Computed values

Compound & Symmetry & Case & Method & Remark & Result \\
\hline
Y2Zr3Ga4 & P21/c & - & r2SCAN & - & Curie temperature 180 K; mean field temperature 269 K; Curie Weiss temperature 239 K; spin wave stiffness 591 meV Å²; exchange stiffness 2.7 pJ/m \\
M'-YTaO4 & P2/c & interstitial Ta & r2SCAN with HSE06 band edges & - & emission width at 300 K (electron capture at charge +5) 0.62 eV \\
P42/mnm MgH2(101)/I41/amd NbBO4(110) heterostructure & - & - & r2SCAN+rVV10 with HSE06 band edges & - & valence offset (film less substrate) 0.76 eV; conduction offset (film less substrate) 1.32 eV \\
Sr2CaWO6 & P21/c & p-type conduction & HSE06 with spin–orbit coupling & The holes are so heavy that they may hop rather than move in bands, which the calculation assumes & highest power factor over relaxation time (300 K) 13 ×10¹⁰ W/(m K² s); highest power factor over relaxation time (600 K) 14 ×10¹⁰ W/(m K² s); highest power factor over relaxation time (900 K) 16 ×10¹⁰ W/(m K² s) \\
Ba4AsSe2 & Cmcm & - & r2SCAN+rVV10 & - & net magnetic moment 0.0 μB per atom \\
Sc2Co2Ga3 & C2/m & - & r2SCAN & The state that began with all its spins parallel has lost its moments, and lies 4.8 meV per spin above this order in r2SCAN, which is far less than parallel spins do in the model. So its spins don't follow the model, and none of these values can be relied on & Curie Weiss temperature -125 K \\
YMg5Au2 & Immm & 197Au Mössbauer spectrum & r2SCAN & - & quadrupole splitting (Au) 1.54 mm/s; field gradient Vzz (Au) 14.5 ×10²¹ V/m²; field gradient's asymmetry (Au) 0.08 \\
MnPtCu4 & C2/m & - & r2SCAN & - & field gradient Vzz (Pt) -4.65 ×10²¹ V/m²; field gradient's asymmetry (Pt) 0.31 \\
Nb2V3Mn & R-3m & - & r2SCAN & - & Curie Weiss temperature -18 K \\
SrZrO3 & Cmcm & holes & r2SCAN with spin–orbit coupling & - & highest power factor over relaxation time (900 K) 55 ×10¹⁰ W/(m K² s) \\
F-43m InP(110)/I-43d Bi4Si3O12(110) heterostructure & - & - & r2SCAN+rVV10 with HSE06 band edges & this method missed its lab check & conduction offset (film less substrate) -1.61 eV \\
Bi12SnO20 & I23 & point defect Cl_O, Wyckoff 8c, x = 0.19, y = 0.19, z = 0.19 & r2SCAN with HSE06 band edges & - & transition level below conduction band (+1/-1) 0.40 eV \\
ordered Ba1.5Sr0.5Sn & Ibam & electrons in the conduction band & r2SCAN with spin–orbit coupling & The undoped crystal's own electrons and holes change the coefficient by 10 μV/K or more up to 10¹⁸ per cm³ at 300 K, up to 10¹⁹ at 600 K and up to 10²⁰ at 900 K, and the second set's often at heavier doping and lower temperature too. Those values, of which some even have their sign reversed, hang on the gap, and on giving electrons and holes the same relaxation time. r2SCAN usually makes a gap too narrow & Seebeck coefficient at 600 K (doping 1e+21 per cm³) -110 μV/K \\
Ag2MgGeO4 & I-4 & point defect Sb_Ge, chemical potentials set by the host's decomposition products & r2SCAN with HSE06 band edges & - & formation energy with Fermi level at valence band top (charge +1) 0.71 eV; formation energy with Fermi level at valence band top (charge 0) 2.65 eV; formation energy with Fermi level at valence band top (charge -1) 5.25 eV \\
IrAg2Sn8 & P-1 & 193Ir Mössbauer spectrum & r2SCAN & - & quadrupole splitting (Ir) -1.12 mm/s; field gradient Vzz (Ir) -6.87 ×10²¹ V/m²; field gradient's asymmetry (Ir) 0.59 \\
Ca2Ti3O8 & C2/m & point defect Vac_Ti, 4h site at (0, 0.27, 0.5) & HSE06 & - & transition level above valence band (+4/+3) 0.72 eV \\